{"compound": "uncovered monoclinic HfO2 (-111)", "system": "reaction Hf* + SiBr4(g) → [1 Si in Hf's place]* + HfBr4(g) at a top Hf atom (originally bonded to 6 O), 1.31 nm² surface cell", "method": "ωB97M-V//r²SCAN+rVV10", "remark": "not checked against measurements", "reaction energy of the conversion [eV]": 1.05}
{"compound": "the gas-phase dissociative ionization e⁻ + CF2Br → CF2⁺ + Br + 2 e⁻", "method": "ωB97M-V//ωB97X-D3(BJ)", "remark": "not checked against measurements", "0 K thermochemical threshold energy [eV]": 12.66}